DFT results

O vacancy in the vicinity of the a-Al2O3/a-ZrO2 interface, z = 0.5 Å into a-Al2O3 (z = 0 at interface 2), bonding neighbors: 2 Al, 1 Zr
functional: HSE06 hybrid DFT
remark: one site in one model; this method missed its lab check
(+1/0) charge transition level above the a-ZrO2 VBM: 3.12 eV
E_CBM(a-ZrO2) − ε(+1/0): 1.94 eV
(+1/0) charge transition level above the a-Al2O3 VBM: 2.74 eV
E_CBM(a-Al2O3) − ε(+1/0): 2.70 eV